First-principles data

La3Cu2Ga4 (space group Cm) by r2SCAN => nearest neighbours (Ga–Ga) 2.56 Å, nearest neighbours (Cu–Ga) 2.58 Å, nearest neighbours (La–Cu) 3.02 Å, nearest neighbours (La–Ga) 3.02 Å
Ga2Au7Cu2 (space group C2/m) by r2SCAN => interband ε2 (0.5 eV) 119, interband ε2 (0.75 eV) 72, interband ε2 (1 eV) 47, interband ε2 (1.25 eV) 28, interband ε2 (1.5 eV) 17, interband ε2 (2 eV) 9.7
GaAgMg (space group P-6m2) by r2SCAN => mean Bader charge (Mg) 1.59 e, mean Bader charge (Ag) -0.97 e, mean Bader charge (Ga) -0.62 e
La2Pd3InSn4 (space group P-4m2) by r2SCAN => interband ε2 (3 eV) 12, interband ε2 (5 eV) 8.2
PaTl2Br4Cl2 (space group C2/m) by r2SCAN+rVV10 => energy above hull 8 meV/atom, cohesive energy 3.78 eV/atom, density 5.81 g/cm³, formation energy with spin-orbit coupling -1.500 eV/atom
InMnLaS3 (space group Pnma) by r2SCAN => hole mass (along b) 1.5 m_e, hole mass (along a) 1.8 m_e, hole mass (along c) 6.2 m_e
Pt2MgK2O6 (space group C2/m) by r2SCAN => elastic constant (C11) 218 GPa, elastic constant (C12) 71.3 GPa, elastic constant (C13) 44.8 GPa, elastic constant (C22) 215 GPa, elastic constant (C23) 43.7 GPa, elastic constant (C33) 127 GPa
Bi4ZrHf (space group I422) by r2SCAN+rVV10 (remark: metallic, and in good metals electrons carry most of the heat) => bulk over shear modulus 2.11, longitudinal sound speed 3.41 km/s, transverse sound speed 1.83 km/s, mean sound speed 2.05 km/s, Debye temperature 206 K, minimum lattice thermal conductivity 0.45 W/(m K)